{"formula": "SrPt₂Sn₂ intermetallic", "sg": "C2/m, No. 12", "xc": "r2SCAN", "interband ε2 (3 eV)": 8.0, "interband ε2 (5 eV)": 6.3}
{"formula": "NbMn₄Al intermetallic", "sg": "F4̄3m, No. 216", "xc": "r2SCAN", "elastic constant (C11) [GPa]": 212, "elastic constant (C12) [GPa]": 66.8, "elastic constant (C44) [GPa]": 92.2}
{"formula": "Mn2Rh4GaGe", "sg": "R-3m", "xc": "r2SCAN", "plasma frequency [eV]": 4.20, "rms Fermi velocity [×10⁵ m/s]": 8.32, "resistivity times mean free path [×10⁻¹⁶ Ω m²]": 23.5, "lowest plasma frequency [eV]": 4.17, "highest plasma frequency [eV]": 4.21, "resistivity times mean free path along best axis [×10⁻¹⁶ Ω m²]": 23.2}
{"formula": "Pd(NO₃)₂·2H₂O", "sg": "P2₁/c, No. 14", "xc": "r2SCAN+rVV10", "shear modulus [GPa]": 12.1, "Young's modulus [GPa]": 31.6, "Poisson ratio": 0.31, "density [g/cm³]": 3.03, "hydrostatic bulk modulus [GPa]": 24.5, "universal anisotropy index": 2.7}